Task: estimate the DD-PBE0 on HSE06 geometries result for Ca on Ga's site in β-Ga2O3 (space group C2/m) (charge 0, spin 1/2, on the Ga site with 6 O at a mean 2.00 Å, about C1 symmetry, nucleus: Ga with 6 O at 1.94 to 2.08 Å, 4.41 Å from the atom with the most spin).
Answer: ⁶⁹Ga quadrupolar coupling constant CQ 11.9 MHz and net spin within the atom's Voronoi cell 0.000 electrons

Task: estimate the PBEsol on HSE06 geometries result for the manganese-boron pair (Mn_Ga–B_Ga) in wurtzite GaN (space group P63mc) (charge -1, spin 5/2, about C1 symmetry, nucleus: Ga with 4 N at 1.91 to 1.96 Å, 3.25 Å from the atom with the most spin).
Answer: ⁶⁹Ga quadrupolar coupling constant CQ -11.4 MHz and net spin within the atom's Voronoi cell 0.013 electrons

Task: estimate the PBEsol on HSE06 geometries result for Ga on Si's site next to a vacancy of C in 4H-SiC (space group P63mc) (4H polytype, charge 0, spin 1/2, on the hexagonal site of Si and the quasi-cubic site of C, about Cs symmetry, nucleus: Ga with 3 C at 1.98 to 2.00 Å, part of the defect, 3.11 Å from the atom with the most spin).
Answer: ⁶⁹Ga quadrupolar coupling constant CQ 73.6 MHz and net spin within the atom's Voronoi cell 0.021 electrons